HSE06 predicts that Ba2 Cd3 Ge4 Mg1 [C222, No. 21] (-1% equibiaxial strain in (001)) has an energy difference ΔE with respect to the unstrained lattice of 1.360 meV atom⁻¹ and a mean biaxial stress (tension positive) of -0.926 GPa.